Calculated properties

[HISS] N on O's site in amorphous InGaZnO4 (cooled at 270 K/ps), mean over sites (remark: a learned potential made the glass; not checked against measurements, and a related check on crystals missed; the sites that gave a value needn't be typical): reaction energy of filling the O vacancy (negative if favourable) (from ½N2, charge 0 when empty and -1 when filled, Fermi level at the conduction band minimum) = -0.48 eV, reaction energy of filling the O vacancy (negative if favourable) (from ½N2, charge +2 when empty and -1 when filled, Fermi level at the conduction band minimum) = -1.20 eV